Calculated properties

PBEsol run on CaZnSn (F-43m), (110) surface, 9.3 Å film finished: electron work function = 3.74 eV
v2-sregTM run on Pd6Cu2Ge (C2/m), (100) surface, 8.0 Å film finished: electron work function = 4.65 eV
HSE06 run on TiTaAlN (P-6m2), (11-20) surface, 6.0 Å film finished: electron work function = 3.51 eV
PBEsol run on RuB₂, thin (110)-oriented layer, thickness: approx. 7 Å finished: electron work function = 5.41 eV